r2SCAN run on hexagonal WSi2, (11-20) plane strained biaxially by +1% finished: wavenumber of the lowest-lying optical phonon at the Brillouin zone centre (negative if imaginary) = 154.7 1/cm
PBE run on iridium palladium nickel silicide (IrPd2Ni5Si8) (Pm), [100] axis strained uniaxially by -0.75% finished: unit cell dimension a = 5.282 Å, unit-cell parameter b = 3.422 Å, lattice constant c = 11.73 Å, theoretical density = 7.233 g cm⁻³, mean nearest-neighbor separation = 2.334 Å, minimum distance from Ir to its nearest neighbors = 2.397 Å
PBE+U run on cesium iron fluoride (Cs3Fe2F7) (I4/mmm) finished: maximum spin magnetic moment on a single atom = 3.770 μB
PBE run on orthorhombic perovskite TiBaO3 finished: conduction-band effective mass = 0.74 m_e [measured: TiBaO3 (P4mm): electron mass = 6.5 m_e]